According to binary-encounter-Bethe (BEB) theory on Hartree-Fock orbitals with an ωB97M-V threshold, gaseous W(PF3)4 (name: tetrakis(trifluorophosphine)tungsten) (remark: not checked against measurements) has a total electron-impact ionization cross section at 10 eV of 0.488 Å², a total electron-impact ionization cross section at 12 eV of 1.44 Å², a total electron-impact ionization cross section at 15 eV of 2.74 Å², a total electron-impact ionization cross section at 20 eV of 5.21 Å², a total electron-impact ionization cross section at 30 eV of 12.2 Å² and a total electron-impact ionization cross section at 50 eV of 20.1 Å².
At the binary-encounter-Bethe (BEB) theory on G0W0 levels//ωB97X-D3(BJ) level, gaseous InCpMe2 (name: (cyclopentadienyl)dimethylindium) (remark: not checked against measurements) shows a total electron-impact ionization cross section at 10 eV of 0.879 Å², a total electron-impact ionization cross section at 12 eV of 2.10 Å², a total electron-impact ionization cross section at 15 eV of 4.78 Å², a total electron-impact ionization cross section at 20 eV of 9.94 Å², a total electron-impact ionization cross section at 30 eV of 17.2 Å² and a total electron-impact ionization cross section at 50 eV of 22.9 Å².
At the binary-encounter-Bethe (BEB) theory on G0W0 levels//ωB97X-D3(BJ) level, gaseous GeMe(vinyl) (name: methyl(vinyl)germanium) (remark: not checked against measurements) shows a total electron-impact ionization cross section at 10 eV of 0.423 Å², a total electron-impact ionization cross section at 12 eV of 1.34 Å², a total electron-impact ionization cross section at 15 eV of 2.91 Å², a total electron-impact ionization cross section at 20 eV of 5.88 Å², a total electron-impact ionization cross section at 30 eV of 9.80 Å² and a total electron-impact ionization cross section at 50 eV of 12.5 Å².
According to binary-encounter-Bethe (BEB) theory on G0W0 levels//ωB97X-D3(BJ), gaseous La(NH2)(OEt)2 (name: amidodiethoxolanthanum) (remark: not checked against measurements) has a total electron-impact ionization cross section at 10 eV of 0.491 Å², a total electron-impact ionization cross section at 12 eV of 1.80 Å², a total electron-impact ionization cross section at 15 eV of 4.53 Å², a total electron-impact ionization cross section at 20 eV of 9.89 Å², a total electron-impact ionization cross section at 30 eV of 17.4 Å² and a total electron-impact ionization cross section at 50 eV of 23.8 Å².
At the binary-encounter-Bethe (BEB) theory on G0W0 levels//ωB97X-D3(BJ) level, gaseous AlMe2(dmp) (name: (3-dimethylaminopropyl)dimethylaluminium) (remark: not checked against measurements) shows a total electron-impact ionization cross section at 10 eV of 0.375 Å², a total electron-impact ionization cross section at 12 eV of 1.32 Å², a total electron-impact ionization cross section at 15 eV of 4.30 Å², a total electron-impact ionization cross section at 20 eV of 10.4 Å², a total electron-impact ionization cross section at 30 eV of 19.2 Å² and a total electron-impact ionization cross section at 50 eV of 25.9 Å².
At the binary-encounter-Bethe (BEB) theory on Hartree-Fock orbitals with an ωB97M-V threshold level, gaseous InO2 (name: indium dioxide) (remark: not checked against measurements) shows a total electron-impact ionization cross section at 10 eV of 0.0303 Å², a total electron-impact ionization cross section at 12 eV of 0.352 Å², a total electron-impact ionization cross section at 15 eV of 1.06 Å² and a total electron-impact ionization cross section at 20 eV of 2.35 Å².
At the binary-encounter-Bethe (BEB) theory on G0W0 levels//ωB97X-D3(BJ) level, gaseous Al(iPr)3 (name: triisopropylaluminium) (remark: not checked against measurements) shows a total electron-impact ionization cross section at 10 eV of 0.426 Å², a total electron-impact ionization cross section at 12 eV of 1.27 Å², a total electron-impact ionization cross section at 15 eV of 4.65 Å², a total electron-impact ionization cross section at 20 eV of 12.0 Å², a total electron-impact ionization cross section at 30 eV of 22.2 Å² and a total electron-impact ionization cross section at 50 eV of 29.8 Å².
According to binary-encounter-Bethe (BEB) theory on Hartree-Fock orbitals with an ωB97M-V threshold, gaseous Hf(NHtBu)(OMe)3 (name: (tert-butylamido)trimethoxohafnium) (remark: not checked against measurements) has a total electron-impact ionization cross section at 10 eV of 0.364 Å², a total electron-impact ionization cross section at 12 eV of 0.821 Å², a total electron-impact ionization cross section at 15 eV of 3.10 Å², a total electron-impact ionization cross section at 20 eV of 8.95 Å², a total electron-impact ionization cross section at 30 eV of 18.4 Å² and a total electron-impact ionization cross section at 50 eV of 26.8 Å².